compound; space group; functional; remark; conduction-band effective mass [m₀]
O6 Th1 Zr2; C2/m; PBEsol; -; 1.49
Mo4S2Te5Se; Pm; HSE06; -; 0.56
Al2 B1 Ga1 Li4 Se8; C2; TASK; doubtful; 0.61
La2 O2 S1 Se1; Cmc2_1; PBEsol; doubtful; 0.47